CuAl2-type FeGe2, Co replacing Fe, sublattice concentration 1/8 | r2SCAN+rVV10 (remark: doubtful: it includes the strain energy of another functional's geometry) | energy of substitution -0.01 eV
Ag6Na4RbCsP4 (P2/m) | hybrid DFT (HSE06) | theoretical Eg 1.17 eV